Calculated properties

MnPd3Zn4 (P4/mmm, no. 123) / r2SCAN meta-GGA / cell volume per atom: 14 Å3/atom
C11H15BO3 (P-1) / r2SCAN+rVV10 / cell volume per atom: 8 Å3/atom
KNiUTe3 (Cmcm, no. 63) / r2SCAN+rVV10 / cell volume per atom: 31 Å3/atom
TlCaAsCl6 (P312, no. 149) / r2SCAN+rVV10 / cell volume per atom: 30 Å3/atom